DFT results

Crystal; Symmetry; System; Functional; Result
CdAlAsSe; #160; As-site C (C_As); r2SCAN+rVV10 with HSE06 band edges; "(0/−1) thermodynamic transition level above the valence band edge 0.07 eV; (0/−1) thermodynamic transition level below the conduction band edge 1.93 eV"
MnPt3Se8; #166; (0001) surface, terminated by 4 Se over MnPt3; r2SCAN+rVV10; calculated electronic band gap of the surface 0.10 eV
CdTeS (S fraction 0.629); #216; chemically disordered alloy; r2SCAN+rVV10; "energy of mixing 24.5 meV atom⁻¹; interaction parameter of mixing Ω_mix 0.210 eV per shared site; theoretical density 5.30 g/cm3; (V − V_Vegard)/V_Vegard -0.6 %"
ScNb4C4; #87; (101) surface, terminated by Nb over C and Nb; DFT (r2SCAN); surface energy per unit area 2.84 J/m2
γ-MnP4; -; H interstitial (H_i); r2SCAN with HSE06 band edges; "zero-phonon line (ZPL) for hole capture at q = 0 1.08 eV; Franck-Condon shift dFC for capture of a hole by a center of charge 0 0.38 eV; average phonon energy for hole capture in charge state 0 47 meV; S (Huang–Rhys, lower bound) for h⁺ capture at q = 0 8.1; classical nonradiative hole-trapping barrier (defect charge 0 before capture) 0.33 eV; Eem (radiative h⁺ capture, initial charge 0) 0.70 eV"
alpha-Al2O3; #167; H–vacancy defect pair (H_i–V_Al); PBE0; "(0/−1) thermodynamic transition level above the valence band edge 1.74 eV; (−1/−2) thermodynamic transition level above the valence band edge 2.15 eV"
orthorhombic SnBeAsP; I212121, orthorhombic; terbium substituting for tin, in the growth that favours it most; r2SCAN with HSE06 band edges; "formation energy in the 0 charge state with the Fermi level at the valence band maximum 2.75 eV; formation energy in the -1 charge state with the Fermi level at the valence band maximum 2.78 eV"
CaPd2Ge2; #139; (001) surface, terminated by Ca over Ge; DFT (r2SCAN); E_vac − EF 2.38 eV